First-principles data

[PBEsol] Ca-substituted perovskite SrTiO3 (3 Ca on Sr sites per 8 formula units), disorder modeled by one quasirandom supercell at zero stress (remark: not checked against measurements; the perovskite cell's tilts and polarity may come from its cation order): E − 0.625 E(perovskite SrTiO3) − 0.375 E(perovskite CaTiO3) = 60.6 meV per formula unit